First-principles data

Q: What does r2SCAN + spin-orbit coupling give for p-type transport in SnMgTe2 (R-3m, #166) (remark: The undoped crystal's own electrons and holes change the coefficient by 10 μV/K or more up to 10¹⁹ per cm³ at 300 K, up to 10²⁰ at 600 K and up to 10²⁰ at 900 K, and the second set's often at heavier doping and lower temperature too. Those values, of which some even have their sign reversed, hang on the overlap, and on giving electrons and holes the same relaxation time. r2SCAN can close a real gap. HSE06 gives these bands no gap)?
A: The Seebeck coefficient at 300 K (doping 1e+18 per cm³) is -62 μV/K, the Seebeck coefficient at 300 K (doping 1e+19 per cm³) is -47 μV/K and the Seebeck coefficient at 300 K (doping 1e+20 per cm³) is 40 μV/K.

Task: estimate the HSE06 + spin-orbit coupling result for p-type transport in ordered Cd0.25Zn0.75Se (P-43m, #215).
Answer: Seebeck coefficient at 300 K (doping 1e+18 per cm³) 508 μV/K, Seebeck coefficient at 300 K (doping 1e+19 per cm³) 312 μV/K, Seebeck coefficient at 300 K (doping 1e+20 per cm³) 138 μV/K and Seebeck coefficient at 300 K (doping 1e+21 per cm³) 44 μV/K